Relaxed structures from a DFT study of the reaction Al-N-H* + AlCl3 → Al-N-AlCl2* + HCl (next cycle's ligand exchange; following N-H* + AlMe3 → N-AlMe2* + CH4 and then N-AlMe2* + NH3 → N-AlMe(NH2)* + CH4 and then N-AlMe(NH2)* + NH3 → N-Al(NH2)2* + CH4; the grafted Al is bonded to one N and two NH2 of the surface) on β-Si3N4(0001) with 6.0 NH2 and 6.0 NH per nm²

They can include metastable forms, forms that only their symmetry keeps from distorting, and reference structures, such as a clean host or a free molecule. Many lattices were held, and may come from another functional. Learned potentials proposed many of the starting structures, and made any amorphous part.

A slab (2 Al, 3 Cl, 48 H, 71 N and 45 Si atoms), relaxed in r2SCAN+rVV10 with the first 60 atoms held:
169
Lattice="13.1581 0 0 -6.5791 11.3953 0 0 0 25" pbc="T T F"
H 10.907 0.976 6
H 6.859 1.361 6
H 1.971 1.461 6
H 4.328 4.775 6
H 0.28 5.159 6
H 8.55 5.26 6
H -2.251 8.573 6
H 6.859 8.958 6
H 1.971 9.058 6
H 4.546 1.866 6.36
H -0.657 2.727 6.36
H 9.268 3.005 6.359
H -2.033 5.664 6.36
H 5.922 6.525 6.36
H 2.69 6.803 6.359
H 4.546 9.463 6.36
H -0.657 10.323 6.36
H -3.89 10.602 6.359
N 8.772 0 7.197
Si 10.487 0.212 7.197
Si 7.731 1.378 7.197
Si 1.52 2.207 7.197
N -0.203 2.392 7.197
N 4.609 2.426 7.197
N 8.752 2.779 7.197
N 2.193 3.798 7.197
Si 3.908 4.011 7.197
Si 1.152 5.177 7.197
Si 8.099 6.006 7.197
N -1.97 6.225 7.197
N 6.376 6.19 7.197
N 2.173 6.577 7.197
N -4.386 7.597 7.197
Si -2.672 7.809 7.197
Si 7.731 8.975 7.197
Si 1.52 9.804 7.197
N -0.203 9.989 7.197
N 4.609 10.023 7.197
N -4.406 10.375 7.197
N 4.386 0 8.649
N 10.985 1.02 8.649
N 1.97 1.372 8.649
N 6.782 1.406 8.649
Si 5.059 1.591 8.649
Si -1.152 2.42 8.649
Si 9.251 3.586 8.649
N -2.193 3.798 8.649
N 4.406 4.818 8.649
N 0.203 5.205 8.649
N 8.549 5.171 8.649
Si -1.52 5.39 8.649
Si 5.427 6.218 8.649
Si 2.672 7.384 8.649
N 4.386 7.597 8.649
N -2.173 8.617 8.649
N 1.97 8.969 8.649
N 6.782 9.003 8.649
Si 5.059 9.188 8.649
Si -1.152 10.017 8.649
Si -3.908 11.183 8.649
N 8.775 0.002 10.122
Si 10.497 0.203 10.097
Si 7.741 1.392 10.098
Si 1.507 2.205 10.102
N -0.216 2.401 10.09
N 4.612 2.405 10.091
N 8.757 2.799 10.096
N 2.191 3.796 10.124
Si 3.912 3.996 10.107
Si 1.158 5.184 10.102
Si 8.087 6.012 10.101
N -1.962 6.214 10.095
N 6.361 6.193 10.098
N 2.183 6.586 10.093
N -4.387 7.604 10.136
Si -2.664 7.8 10.105
Si 7.732 8.989 10.099
Si 1.51 9.809 10.09
N -0.216 9.976 10.099
N 4.612 10.01 10.1
N -4.401 10.388 10.097
N 10.996 1.017 11.538
N 6.795 1.405 11.543
Si 5.075 1.558 11.539
Si 2.679 7.395 11.543
N 1.978 8.976 11.536
N 6.778 9.012 11.548
N 1.951 1.367 11.555
Si -1.158 2.419 11.551
Si 9.243 3.617 11.552
N 4.406 4.792 11.563
N 0.22 5.241 11.561
N 8.541 5.196 11.558
Si -1.502 5.396 11.561
Si 5.41 6.197 11.555
N -2.166 8.588 11.57
Si 5.051 9.211 11.588
Si -1.145 9.983 11.573
Si -3.913 11.191 11.563
N -2.193 3.808 11.652
N 4.389 7.599 11.655
N -2.188 11.363 11.653
N -0.143 2.448 12.928
N 4.562 2.401 12.911
N 8.714 2.761 12.932
N 6.42 6.213 12.93
N -2.028 6.251 12.948
N 2.198 6.535 12.948
Si 10.502 0.233 13.004
Si 7.708 1.38 13.017
Si 1.554 2.22 13.016
Si 3.925 3.97 13.037
Si 1.164 5.165 13.018
Si 8.104 6 13.033
Si -2.69 7.823 13.035
Si 7.708 8.945 12.986
Si 1.594 9.851 12.967
N -0.114 9.983 12.959
N 4.553 10.043 12.989
N -4.431 10.317 12.951
N 8.79 0.039 13.147
N 2.208 3.81 13.139
N 8.753 7.596 13.204
H 4.159 1.777 13.609
H 9.446 2.77 13.637
H -0.434 3.19 13.572
H -2.435 5.607 13.627
H 2.958 6.533 13.63
H -3.661 10.246 13.621
H -0.435 10.695 13.623
H 5.904 6.48 13.763
N 10.959 1.114 14.416
N 6.72 1.252 14.414
N 2.128 1.417 14.421
H 11.803 1.668 14.414
N 0.161 5.091 14.419
H 1.955 8.039 14.388
N -2.264 8.742 14.429
N 2.26 9.015 14.392
N 6.65 9.057 14.439
N 4.495 4.53 14.544
N 8.646 5.186 14.452
H -0.522 5.826 14.541
H 1.876 0.463 14.622
H 6.003 1.943 14.58
H 5.5 4.423 14.641
H -1.29 8.971 14.572
Al 4.37 9.069 14.572
H 8.314 4.254 14.652
H 6.696 10.041 14.708
H 4.261 5.471 14.864
H 10.264 1.415 15.086
H 7.103 8.542 15.194
H 1.866 9.417 15.246
H 7.206 1.006 15.27
H 2.252 1.979 15.251
H 0.654 4.9 15.283
H 8.728 5.745 15.29
N 4.376 7.367 15.278
H -2.701 8.453 15.294
H 5.212 7.103 15.793
H 4.691 11.153 15.754
H 3.618 7.253 15.95
N 4.511 10.209 16.141
H 5.368 9.928 16.618
Cl 8.793 0.83 17.153
Cl 1.925 8.76 17.635
Al 3.29 10.413 17.588
Cl 4.479 10.522 19.334

A slab (2 Al, 3 Cl, 48 H, 71 N and 45 Si atoms), relaxed in r2SCAN+rVV10 with the first 60 atoms held:
169
Lattice="13.1581 0 0 -6.5791 11.3953 0 0 0 25" pbc="T T F"
H 10.907 0.976 6
H 6.859 1.361 6
H 1.971 1.461 6
H 4.328 4.775 6
H 0.28 5.159 6
H 8.55 5.26 6
H -2.251 8.573 6
H 6.859 8.958 6
H 1.971 9.058 6
H 4.546 1.866 6.36
H -0.657 2.727 6.36
H 9.268 3.005 6.359
H -2.033 5.664 6.36
H 5.922 6.525 6.36
H 2.69 6.803 6.359
H 4.546 9.463 6.36
H -0.657 10.323 6.36
H -3.89 10.602 6.359
N 8.772 0 7.197
Si 10.487 0.212 7.197
Si 7.731 1.378 7.197
Si 1.52 2.207 7.197
N -0.203 2.392 7.197
N 4.609 2.426 7.197
N 8.752 2.779 7.197
N 2.193 3.798 7.197
Si 3.908 4.011 7.197
Si 1.152 5.177 7.197
Si 8.099 6.006 7.197
N -1.97 6.225 7.197
N 6.376 6.19 7.197
N 2.173 6.577 7.197
N -4.386 7.597 7.197
Si -2.672 7.809 7.197
Si 7.731 8.975 7.197
Si 1.52 9.804 7.197
N -0.203 9.989 7.197
N 4.609 10.023 7.197
N -4.406 10.375 7.197
N 4.386 0 8.649
N 10.985 1.02 8.649
N 1.97 1.372 8.649
N 6.782 1.406 8.649
Si 5.059 1.591 8.649
Si -1.152 2.42 8.649
Si 9.251 3.586 8.649
N -2.193 3.798 8.649
N 4.406 4.818 8.649
N 0.203 5.205 8.649
N 8.549 5.171 8.649
Si -1.52 5.39 8.649
Si 5.427 6.218 8.649
Si 2.672 7.384 8.649
N 4.386 7.597 8.649
N -2.173 8.617 8.649
N 1.97 8.969 8.649
N 6.782 9.003 8.649
Si 5.059 9.188 8.649
Si -1.152 10.017 8.649
Si -3.908 11.183 8.649
N 8.775 0 10.122
Si 10.5 0.195 10.1
Si 7.743 1.393 10.098
Si 1.507 2.208 10.101
N -0.215 2.398 10.089
N 4.615 2.41 10.091
N 8.759 2.796 10.094
N 2.194 3.799 10.13
Si 3.914 3.996 10.096
Si 1.157 5.185 10.102
Si 8.089 6.011 10.102
N -1.965 6.214 10.093
N 6.362 6.197 10.093
N 2.185 6.586 10.091
N -4.391 7.606 10.139
Si -2.667 7.8 10.105
Si 7.725 8.994 10.111
Si 1.509 9.81 10.087
N -0.216 9.982 10.095
N 4.613 9.999 10.117
N -4.404 10.391 10.096
N 11.005 1.001 11.539
N 6.797 1.417 11.547
Si 5.082 1.571 11.541
N 4.42 4.799 11.546
Si 2.675 7.394 11.543
N 1.963 8.97 11.537
N 1.96 1.378 11.554
Si -1.159 2.412 11.551
Si 9.246 3.607 11.558
N -2.192 3.8 11.641
N 0.216 5.231 11.556
N 8.536 5.184 11.555
Si -1.507 5.388 11.556
Si 5.421 6.209 11.55
N -2.163 8.593 11.563
N 6.784 9.03 11.577
Si 5.053 9.211 11.627
Si -1.155 9.993 11.56
Si -3.905 11.202 11.553
N -2.184 11.381 11.638
N 4.387 7.595 11.676
N -0.139 2.447 12.92
N 4.562 2.422 12.918
N 8.741 2.753 12.942
N -2.023 6.249 12.938
N 6.436 6.223 12.925
N 2.183 6.526 12.942
N -0.138 10.006 12.947
N -4.39 10.332 12.941
Si 10.507 0.235 13.013
Si 7.725 1.387 13.013
Si 1.549 2.218 13.018
Si 3.912 3.991 12.989
Si 1.138 5.157 13.024
Si 8.129 6.007 13.025
Si -2.678 7.823 13.03
Si 7.741 8.973 13.014
Si 1.56 9.861 12.952
N 4.529 10.017 13.045
N 8.786 0.03 13.135
N 2.21 3.811 13.161
N -4.389 7.603 13.191
H 4.136 1.797 13.605
H 9.521 2.646 13.602
H -0.472 3.13 13.604
H -2.426 5.613 13.627
H 2.985 6.382 13.55
H -3.625 10.275 13.616
H -0.461 10.715 13.611
H 6.051 6.814 13.654
H 1.867 7.994 14.296
N 6.73 1.262 14.417
N 10.878 1.256 14.35
N 2.121 1.409 14.427
N 4.446 4.824 14.406
N 0.153 5.089 14.429
N 8.673 5.19 14.434
N -2.245 8.732 14.43
N 2.14 8.979 14.386
H 11.849 1.516 14.459
H 5.454 4.836 14.524
N 6.76 9.031 14.475
H 1.851 0.45 14.586
H 6.036 1.979 14.574
H 8.432 4.22 14.578
H -0.527 5.826 14.555
H -1.268 8.951 14.57
Al 4.109 9.19 14.678
H 6.505 9.994 14.681
H 4.268 6.589 14.948
H 10.529 0.835 15.21
H 1.71 9.332 15.244
H 7.232 1.047 15.27
H 2.097 1.955 15.279
H 3.993 4.489 15.253
H 0.673 4.931 15.287
H 8.701 5.716 15.296
H -2.674 8.423 15.292
H 7.298 8.695 15.271
N 4.324 7.461 15.512
H 5.302 7.488 15.805
N 4.251 10.312 16.103
H 5.071 10.871 16.298
H 3.873 10.022 16.997
Cl 2.605 5.101 17.093
Al 3.449 7.085 17.185
Cl 1.821 8.423 17.572
Cl 5.02 7.227 18.604

A slab (2 Al, 3 Cl, 48 H, 71 N and 45 Si atoms), relaxed in r2SCAN+rVV10 with the first 60 atoms held:
169
Lattice="13.1581 0 0 -6.5791 11.3953 0 0 0 25" pbc="T T F"
H 10.907 0.976 6
H 6.859 1.361 6
H 1.971 1.461 6
H 4.328 4.775 6
H 0.28 5.159 6
H 8.55 5.26 6
H -2.251 8.573 6
H 6.859 8.958 6
H 1.971 9.058 6
H 4.546 1.866 6.36
H -0.657 2.727 6.36
H 9.268 3.005 6.359
H -2.033 5.664 6.36
H 5.922 6.525 6.36
H 2.69 6.803 6.359
H 4.546 9.463 6.36
H -0.657 10.323 6.36
H -3.89 10.602 6.359
N 8.772 0 7.197
Si 10.487 0.212 7.197
Si 7.731 1.378 7.197
Si 1.52 2.207 7.197
N -0.203 2.392 7.197
N 4.609 2.426 7.197
N 8.752 2.779 7.197
N 2.193 3.798 7.197
Si 3.908 4.011 7.197
Si 1.152 5.177 7.197
Si 8.099 6.006 7.197
N -1.97 6.225 7.197
N 6.376 6.19 7.197
N 2.173 6.577 7.197
N -4.386 7.597 7.197
Si -2.672 7.809 7.197
Si 7.731 8.975 7.197
Si 1.52 9.804 7.197
N -0.203 9.989 7.197
N 4.609 10.023 7.197
N -4.406 10.375 7.197
N 4.386 0 8.649
N 10.985 1.02 8.649
N 1.97 1.372 8.649
N 6.782 1.406 8.649
Si 5.059 1.591 8.649
Si -1.152 2.42 8.649
Si 9.251 3.586 8.649
N -2.193 3.798 8.649
N 4.406 4.818 8.649
N 0.203 5.205 8.649
N 8.549 5.171 8.649
Si -1.52 5.39 8.649
Si 5.427 6.218 8.649
Si 2.672 7.384 8.649
N 4.386 7.597 8.649
N -2.173 8.617 8.649
N 1.97 8.969 8.649
N 6.782 9.003 8.649
Si 5.059 9.188 8.649
Si -1.152 10.017 8.649
Si -3.908 11.183 8.649
N 8.775 0.003 10.121
Si 10.497 0.203 10.098
Si 7.741 1.392 10.098
Si 1.507 2.205 10.102
N -0.216 2.401 10.09
N 4.612 2.405 10.091
N 8.757 2.799 10.096
N 2.191 3.796 10.124
Si 3.912 3.995 10.107
Si 1.158 5.184 10.102
Si 8.087 6.012 10.102
N -1.961 6.214 10.096
N 6.361 6.193 10.098
N 2.183 6.586 10.092
N -4.387 7.604 10.136
Si -2.664 7.799 10.106
Si 7.732 8.989 10.099
Si 1.51 9.81 10.089
N -0.216 9.977 10.099
N 4.613 10.01 10.1
N -4.401 10.388 10.097
N 10.996 1.017 11.538
N 6.795 1.406 11.543
Si 5.076 1.558 11.539
Si 2.678 7.395 11.543
N 1.979 8.977 11.535
N 6.777 9.012 11.548
N 1.951 1.367 11.555
Si -1.158 2.419 11.551
Si 9.245 3.617 11.552
N 4.405 4.792 11.563
N 0.222 5.24 11.561
N 8.541 5.196 11.558
Si -1.501 5.396 11.563
Si 5.409 6.197 11.554
N -2.167 8.589 11.57
Si 5.051 9.21 11.588
Si -1.146 9.983 11.573
Si -3.914 11.19 11.564
N -2.192 3.808 11.652
N 4.388 7.599 11.654
N -2.188 11.363 11.653
N -0.143 2.447 12.929
N 4.561 2.401 12.909
N 8.717 2.761 12.932
N 6.42 6.216 12.928
N -2.023 6.254 12.948
N 2.196 6.536 12.948
Si 10.502 0.233 13.004
Si 7.709 1.381 13.016
Si 1.554 2.22 13.016
Si 3.925 3.969 13.037
Si 1.165 5.166 13.019
Si 8.104 5.999 13.033
Si -2.69 7.823 13.036
Si 7.708 8.945 12.986
Si 1.593 9.852 12.965
N -0.114 9.985 12.958
N 4.553 10.043 12.989
N -4.432 10.317 12.952
N 8.789 0.039 13.146
N 2.207 3.809 13.139
N 8.753 7.596 13.204
H 4.163 1.776 13.61
H 9.452 2.766 13.634
H -0.439 3.187 13.572
H -2.405 5.612 13.642
H 2.954 6.537 13.633
H -3.663 10.246 13.622
H -0.435 10.697 13.621
H 5.903 6.48 13.761
N 10.959 1.111 14.417
N 6.721 1.257 14.414
N 2.127 1.417 14.422
H 11.806 1.66 14.42
N 0.171 5.088 14.427
H 1.951 8.044 14.395
N -2.264 8.742 14.43
N 2.261 9.019 14.391
N 6.648 9.056 14.441
N 4.499 4.527 14.543
N 8.636 5.182 14.453
H 1.876 0.464 14.624
H 6.007 1.952 14.581
H 8.309 4.244 14.636
H 5.505 4.435 14.632
H -0.467 5.852 14.604
H -1.29 8.974 14.569
Al 4.371 9.069 14.572
H 6.702 10.038 14.715
H 4.254 5.463 14.868
H 10.265 1.41 15.09
H 7.098 8.534 15.193
H 1.867 9.429 15.241
H 7.207 1.01 15.269
H 2.261 1.979 15.251
H 0.667 4.825 15.271
H 8.681 5.734 15.299
N 4.371 7.366 15.274
H -2.693 8.442 15.296
H 5.207 7.09 15.781
H 4.691 11.147 15.768
H 3.613 7.251 15.946
N 4.503 10.203 16.148
H 5.354 9.914 16.631
Cl 8.792 0.839 17.152
Cl 1.887 8.769 17.616
Al 3.27 10.41 17.586
Cl 4.439 10.504 19.346

A slab (1 Al, 48 H, 71 N and 45 Si atoms), relaxed in r2SCAN+rVV10 with the first 60 atoms held:
165
Lattice="13.1581 0 0 -6.5791 11.3953 0 0 0 25" pbc="T T F"
H 10.907 0.976 6
H 6.859 1.361 6
H 1.971 1.461 6
H 4.328 4.775 6
H 0.28 5.159 6
H 8.55 5.26 6
H -2.251 8.573 6
H 6.859 8.958 6
H 1.971 9.058 6
H 4.546 1.866 6.36
H -0.657 2.727 6.36
H 9.268 3.005 6.359
H -2.033 5.664 6.36
H 5.922 6.525 6.36
H 2.69 6.803 6.359
H 4.546 9.463 6.36
H -0.657 10.323 6.36
H -3.89 10.602 6.359
N 8.772 0 7.197
Si 10.487 0.212 7.197
Si 7.731 1.378 7.197
Si 1.52 2.207 7.197
N -0.203 2.392 7.197
N 4.609 2.426 7.197
N 8.752 2.779 7.197
N 2.193 3.798 7.197
Si 3.908 4.011 7.197
Si 1.152 5.177 7.197
Si 8.099 6.006 7.197
N -1.97 6.225 7.197
N 6.376 6.19 7.197
N 2.173 6.577 7.197
N -4.386 7.597 7.197
Si -2.672 7.809 7.197
Si 7.731 8.975 7.197
Si 1.52 9.804 7.197
N -0.203 9.989 7.197
N 4.609 10.023 7.197
N -4.406 10.375 7.197
N 4.386 0 8.649
N 10.985 1.02 8.649
N 1.97 1.372 8.649
N 6.782 1.406 8.649
Si 5.059 1.591 8.649
Si -1.152 2.42 8.649
Si 9.251 3.586 8.649
N -2.193 3.798 8.649
N 4.406 4.818 8.649
N 0.203 5.205 8.649
N 8.549 5.171 8.649
Si -1.52 5.39 8.649
Si 5.427 6.218 8.649
Si 2.672 7.384 8.649
N 4.386 7.597 8.649
N -2.173 8.617 8.649
N 1.97 8.969 8.649
N 6.782 9.003 8.649
Si 5.059 9.188 8.649
Si -1.152 10.017 8.649
Si -3.908 11.183 8.649
N 8.772 0 10.116
Si 10.494 0.201 10.095
Si 7.744 1.393 10.097
Si 1.506 2.207 10.1
N -0.216 2.401 10.09
N 4.614 2.408 10.091
N 8.753 2.803 10.097
N 2.192 3.798 10.133
Si 3.913 3.997 10.103
Si 1.155 5.188 10.102
Si 8.083 6.007 10.107
N -1.965 6.214 10.094
N 6.358 6.19 10.101
N 2.183 6.585 10.091
N -4.389 7.6 10.139
Si -2.667 7.799 10.105
Si 7.731 8.987 10.104
Si 1.512 9.806 10.094
N -0.215 9.971 10.099
N 4.615 10.01 10.1
N -4.396 10.384 10.092
N 10.98 1.024 11.527
N 1.957 1.364 11.548
N 6.799 1.411 11.545
Si 5.084 1.561 11.536
Si -1.171 2.418 11.544
Si 2.68 7.394 11.544
N 1.975 8.969 11.54
Si -3.892 11.193 11.544
Si 9.236 3.613 11.563
N -2.199 3.808 11.644
N 4.407 4.795 11.566
N 0.21 5.234 11.558
N 8.521 5.19 11.571
Si -1.513 5.393 11.559
Si 5.414 6.208 11.566
N 4.389 7.601 11.644
N -2.169 8.588 11.571
N 6.785 9.025 11.563
Si 5.053 9.215 11.594
Si -1.136 9.976 11.574
N -2.17 11.367 11.642
N -0.156 2.427 12.92
N 4.55 2.404 12.906
N 8.738 2.747 12.946
N -2.046 6.246 12.946
N 2.189 6.52 12.938
N -4.377 10.325 12.934
Si 10.506 0.234 12.997
Si 7.729 1.372 13.007
Si 1.534 2.203 13.004
Si 3.896 3.969 13.003
Si 1.147 5.158 13.013
Si 8.075 6.01 13.04
N 6.389 6.216 12.963
Si -2.708 7.817 13.029
Si 7.722 8.989 13.002
Si 1.605 9.827 12.986
N -0.109 9.974 12.963
N 4.568 10.056 12.983
N 8.789 0.022 13.139
N 2.187 3.79 13.157
N 8.733 7.609 13.212
H 4.15 1.776 13.603
H 9.519 2.642 13.604
H -0.485 3.116 13.599
H -2.476 5.605 13.615
H 2.972 6.429 13.583
H -3.596 10.23 13.589
H -0.431 10.688 13.623
H 5.906 6.687 13.755
N 10.876 1.226 14.365
N 6.722 1.265 14.412
N 2.105 1.385 14.417
N 0.145 5.094 14.417
N 8.654 5.187 14.442
N -2.26 8.735 14.424
N 2.286 9.006 14.409
H 1.911 0.399 14.514
H 11.851 1.469 14.482
H 6.048 2.006 14.547
N 4.344 4.706 14.493
H -0.542 5.829 14.529
H 1.956 8.048 14.499
H -1.278 8.952 14.534
N 6.728 9.246 14.469
H 8.404 4.214 14.555
H 5.325 4.895 14.649
Al 4.506 9.17 14.63
H 6.827 10.234 14.698
H 4.116 6.653 15.144
H 10.516 0.786 15.209
N 4.747 7.44 15.157
H 7.125 8.728 15.25
H 7.236 1.081 15.265
H 1.989 1.887 15.287
H 3.937 4.232 15.29
H 0.638 4.912 15.281
H 8.585 5.701 15.31
H -2.669 8.416 15.292
H 2.04 9.526 15.251
H 5.332 7.332 15.978
N 4.339 10.26 16.126
H 5.066 10.916 16.387
H 4.13 9.727 16.965

A slab (2 Al, 2 Cl, 47 H, 71 N and 45 Si atoms), relaxed in r2SCAN+rVV10 with the first 60 atoms held:
167
Lattice="13.1581 0 0 -6.5791 11.3953 0 0 0 25" pbc="T T F"
H 10.907 0.976 6
H 6.859 1.361 6
H 1.971 1.461 6
H 4.328 4.775 6
H 0.28 5.159 6
H 8.55 5.26 6
H -2.251 8.573 6
H 6.859 8.958 6
H 1.971 9.058 6
H 4.546 1.866 6.36
H -0.657 2.727 6.36
H 9.268 3.005 6.359
H -2.033 5.664 6.36
H 5.922 6.525 6.36
H 2.69 6.803 6.359
H 4.546 9.463 6.36
H -0.657 10.323 6.36
H -3.89 10.602 6.359
N 8.772 0 7.197
Si 10.487 0.212 7.197
Si 7.731 1.378 7.197
Si 1.52 2.207 7.197
N -0.203 2.392 7.197
N 4.609 2.426 7.197
N 8.752 2.779 7.197
N 2.193 3.798 7.197
Si 3.908 4.011 7.197
Si 1.152 5.177 7.197
Si 8.099 6.006 7.197
N -1.97 6.225 7.197
N 6.376 6.19 7.197
N 2.173 6.577 7.197
N -4.386 7.597 7.197
Si -2.672 7.809 7.197
Si 7.731 8.975 7.197
Si 1.52 9.804 7.197
N -0.203 9.989 7.197
N 4.609 10.023 7.197
N -4.406 10.375 7.197
N 4.386 0 8.649
N 10.985 1.02 8.649
N 1.97 1.372 8.649
N 6.782 1.406 8.649
Si 5.059 1.591 8.649
Si -1.152 2.42 8.649
Si 9.251 3.586 8.649
N -2.193 3.798 8.649
N 4.406 4.818 8.649
N 0.203 5.205 8.649
N 8.549 5.171 8.649
Si -1.52 5.39 8.649
Si 5.427 6.218 8.649
Si 2.672 7.384 8.649
N 4.386 7.597 8.649
N -2.173 8.617 8.649
N 1.97 8.969 8.649
N 6.782 9.003 8.649
Si 5.059 9.188 8.649
Si -1.152 10.017 8.649
Si -3.908 11.183 8.649
N 8.771 0.002 10.123
Si 10.492 0.205 10.096
Si 7.742 1.395 10.098
Si 1.505 2.206 10.102
N -0.217 2.399 10.092
N 4.613 2.407 10.089
N 8.757 2.801 10.098
N 2.192 3.797 10.133
Si 3.914 3.996 10.105
Si 1.155 5.186 10.106
Si 8.083 6.008 10.107
N -1.961 6.213 10.096
N 6.356 6.19 10.103
N 2.182 6.587 10.095
N -4.388 7.599 10.133
Si -2.666 7.797 10.104
Si 7.734 8.986 10.098
Si 1.51 9.807 10.093
N -0.216 9.973 10.098
N 4.609 10.013 10.091
N -4.399 10.386 10.092
N 10.983 1.021 11.537
N 6.796 1.414 11.546
Si 5.078 1.553 11.53
Si 2.673 7.395 11.55
N 1.973 8.976 11.542
N 6.78 9.02 11.547
Si -3.904 11.192 11.55
N 1.953 1.366 11.553
Si -1.166 2.418 11.551
Si 9.242 3.617 11.561
N -2.195 3.808 11.648
N 4.411 4.789 11.569
N 0.217 5.231 11.565
N 8.524 5.19 11.568
Si -1.507 5.395 11.565
Si 5.412 6.204 11.569
N 4.386 7.6 11.649
N -2.17 8.585 11.569
Si 5.053 9.21 11.568
Si -1.146 9.975 11.569
N -2.18 11.362 11.636
N -0.155 2.425 12.93
N 4.54 2.39 12.896
N 8.74 2.752 12.944
N -2.039 6.25 12.949
N 2.182 6.535 12.947
N -4.398 10.322 12.936
Si 10.498 0.223 12.997
Si 7.72 1.385 13.01
Si 1.538 2.208 13.015
Si 3.905 3.96 13.009
Si 1.152 5.167 13.028
Si 8.089 6.006 13.044
N 6.399 6.214 12.959
Si -2.706 7.819 13.033
Si 7.714 8.973 12.99
Si 1.585 9.842 12.979
N -0.122 9.983 12.957
N 4.539 10.041 12.952
N 8.782 0.034 13.155
N 2.195 3.799 13.17
N 8.736 7.607 13.194
H 4.136 1.764 13.593
H 9.51 2.677 13.612
H -0.483 3.114 13.61
H -2.454 5.613 13.632
H -3.62 10.225 13.594
H -0.455 10.683 13.624
H 2.913 6.541 13.658
H 5.941 6.639 13.775
N 10.917 1.163 14.388
N 6.713 1.284 14.411
N 2.111 1.389 14.42
N 0.155 5.097 14.433
N -2.282 8.741 14.428
N 2.258 9.058 14.424
N 6.678 9.188 14.428
H 1.914 0.408 14.543
H 11.887 1.411 14.526
H 6.014 2.005 14.53
N 4.428 4.648 14.492
N 8.653 5.198 14.456
H -0.528 5.834 14.55
H 1.983 8.085 14.541
Al 4.489 9.025 14.497
H 8.379 4.233 14.582
H -1.304 8.944 14.581
H 5.422 4.697 14.675
H 6.776 10.176 14.663
H 4.356 6.431 14.945
N 4.547 7.382 15.231
H 7.048 8.66 15.222
H 1.927 9.557 15.247
H 10.473 0.884 15.251
H 7.211 1.118 15.276
H 2.073 1.905 15.289
H 3.927 4.325 15.31
H 0.657 4.933 15.298
H 8.548 5.727 15.314
H -2.74 8.455 15.285
N 4.57 9.786 16.308
H 5.309 10.439 16.55
H 3.721 10.174 16.71
Al 4.83 7.936 16.91
Cl 6.888 7.818 17.592
Cl 3.434 7.474 18.453
